DFT results

monoclinic BiN2F3(10-4) surface (P2_1/m, no. 11), terminated by 3 F (out of BiN2F3), with BiN2 (out of BiN2F3) and BiN2F3 beneath, from the bulk band edges | HSE06 | ionisation energy: 8.8 eV
monoclinic KAgHfTe2Se (P2_1/m, no. 11), vacant silver site, at the chemical potential limit most favorable to the defect | r2SCAN+rVV10 with HSE06 band edges | defect formation energy E^f for a mid-gap Fermi level: 0.01 eV
trigonal Al2WO6(0001) surface (P-31m, no. 162), terminated by half a plane of Al, with 3 O beneath, from the bulk band edges | r2SCAN | EA: 6.1 eV
monoclinic Nd3Si2S8Br(20-1) surface (C2/c, no. 15), S-terminated, with S, S and S beneath, from the bulk band edges | HSE06 (remark: 4f levels left out) | ionisation energy: 7.2 eV
monoclinic HfNbO4 (P2_1/c, no. 14), neutral vacant niobium site, Nb-rich | r2SCAN | formation energy: 1.0 eV
diamond-cubic Ge (Fd-3m), S on Ge's site next to Sn on Ge's site | HSE06 | (+2/+1) CTL above the VBM: 0.33 eV | (+2/+1) CTL below the CBM: 0.42 eV | (+1/0) CTL above the VBM: 0.48 eV | (+1/0) CTL below the CBM: 0.27 eV
orthorhombic TaIrSe4 (Pmn2_1, no. 31) | r2SCAN+rVV10 | area-normalized exfoliation energy: 21.9 meV Å⁻² | E_exfoliation: 77 meV/atom | single-layer ionization energy (IE): 5.32 eV | χ (monolayer): 4.91 eV
triclinic Ca4P6O19 (P-1, no. 2), dysprosium-for-calcium substitution, Wyckoff position 2i (0.1, 0.65, 0.33), at the chemical potential limit that most favours the defect | r2SCAN with HSE06 band edges | defect formation energy E^f for a mid-gap Fermi level: 0.59 eV